Calculated properties

Compound  Space group  Case  Theory  Ionization energy [eV]
Ag₈CdAl₆TcF₃₂  P1̄, #2  (221) surface plane  r2SCAN  7.32